DFT (r2SCAN) predicts that silver scandium selenide (AgScSe<sub>2</sub>) [R3m] has an Ag 4d orbital occupancy per atom of 9.8, an occupied Ag 4d band center relative to the valence band maximum of -3.56 eV, a Sc 3d orbital occupancy per atom of 1.6, a Se 4p orbital occupancy per atom of 4.8 and an occupied Se 4p band center relative to the valence band maximum of -2.71 eV.

DFT (r2SCAN) gives La3Co4Si4 [I-43m] a Si 3p orbital occupancy per atom of 2.9 and a barycentre of the filled part of the Si 3p band referenced to the Fermi energy of -3.02 eV.

DFT (r2SCAN) predicts that Ti<sub>3</sub>InAl<sub>2</sub> intermetallic [P4/mmm] has a Ti 3d orbital occupancy per atom of 3.0, a barycentre of the filled part of the Ti 3d band referenced to the Fermi energy of -1.34 eV, an In 5s orbital occupancy per atom of 1.0, a barycentre of the filled part of the In 5s band referenced to the Fermi energy of -6.34 eV, an In 5p orbital occupancy per atom of 2.4 and a barycentre of the filled part of the In 5p band referenced to the Fermi energy of -3.23 eV.

DFT (r2SCAN) gives SrCo2Sn8 [Cccm] a Co 3d orbital occupancy per atom of 8.1, a barycentre of the filled part of the Co 3d band referenced to the Fermi energy of -1.66 eV, a Sn 5s orbital occupancy per atom of 1.5, a barycentre of the filled part of the Sn 5s band referenced to the Fermi energy of -7.16 eV, a Sn 5p orbital occupancy per atom of 2.6 and a barycentre of the filled part of the Sn 5p band referenced to the Fermi energy of -3.22 eV.